| compound | space group | case | method | remark | result |
|---|---|---|---|---|---|
| CsRbOsO2F4 | Cm | +3% biaxial strain in the (001) plane, other dimensions held | DFT-r2SCAN | doubtful: two programs disagree under PBEsol | d$_{min}$(Cs–first shell) 3.122 angstrom |
| Cs$_5$H$_3$F$_2$ | C2/m, monoclinic | - | DFT-r2SCAN | - | d$_{min}$(Cs–first shell) 3.029 angstrom; maximum distance from Cs to its first-shell neighbors 3.175 angstrom |